Within PBEsol, ordered Mo₀.₅W₀.₅N (P3m1) is found to have an E_form of -0.42 eV/atom. Within TPSS, Ru₂WNb₂Ta (P4mm) (remark: doubtful: it includes the strain energy of another functional's geometry) is found to have an E_form of -0.22 eV/atom. Within MACE-MPA-0+D3(BJ) (machine-learned potential), Cd₃S₂Se (P3m1) is found to have an E_form of -0.64 eV/atom. Within r²SCAN, CeAsO (P4/nmm) (remark: doubtful: it includes the strain energy of another functional's geometry) is found to have an E_form of -2.40 eV/atom. 4H-strontium manganite (P6₃/mmc) was studied in r²SCAN (remark: not the ground state; doubtful: it includes the strain energy of another functional's geometry), where its E_form equals -2.62 eV/atom. Within LDA, ordered SbCl₁.₅Br₁.₅ (Pm) (remark: doubtful: it includes the strain energy of another functional's geometry) is found to have an E_form of -0.89 eV/atom. Within PBE, ordered Sn₀.₁Si₀.₄Ge₀.₅ (R3m) is found to have an E_form of 0.07 eV/atom. NbWSi4 (Cmmm) was studied in PBEsol, where its E_form equals -0.52 eV/atom. Within LDA, Li2IrO3 (C2/m) (remark: doubtful: it includes the strain energy of another functional's geometry) is found to have an E_form of -1.28 eV/atom. Al₂CTe (R3m) was studied in PBEsol, where its E_form equals 0.07 eV/atom. ruthenium monosilicide (RuSi) (Fm-3m) was studied in SCAN, where its E_form equals 0.08 eV/atom. In experiments on RuSi (phase not stated), the formation enthalpy is -0.345 eV/atom (298 K). Within PBE, Al₂SiO₅ (C2/c) is found to have an E_form of -2.82 eV/atom. Experiment gives Al2SiO5 (sillimanite, Pnma) a formation enthalpy of -2587.8 kJ/mol (298 K). Within TPSS, ZnB4Pb (Pmmm) (remark: doubtful: it includes the strain energy of another functional's geometry) is found to have an E_form of 0.59 eV/atom. TaNbVN3 (P-6m2) (P-6m2 order with 14% unlike pairs) was studied in RPBE (remark: doubtful: it includes the strain energy of another functional's geometry), where its E_form equals -1.14 eV/atom. Fe₃LaSi₂ (P6/mmm) was studied in PBEsol, where its E_form equals -0.48 eV/atom. InGa3S4 (P3m1) was studied in PET-MAD-S 1.6+D3(BJ) (machine-learned potential), where its E_form equals -0.80 eV/atom. Within PBE, Be3NF3 (Pm-3m) is found to have an E_form of -2.01 eV/atom. Within PBEsol, BiAgK₂Sb₂ (P-4m2) is found to have an E_form of -0.22 eV/atom. Mg5ZnO6 (P-3m1) was studied in SevenNet-0 (machine-learned potential), where its E_form equals -2.50 eV/atom. VInNAs (P3m1) was studied in r²SCAN, where its E_form equals -0.30 eV/atom. Ca5Fe17Ge8 (Amm2) was studied in PBE, where its E_form equals -0.14 eV/atom. VTaGe2Si2 (C2) was studied in rSCAN (remark: doubtful: it includes the strain energy of another functional's geometry), where its E_form equals -0.23 eV/atom. Within LDA, SnPdAu₂ (Fm-3m) is found to have an E_form of -0.16 eV/atom. SnPtTe4 (C2/m) was studied in PBE+D3(BJ), where its E_form equals -0.24 eV/atom.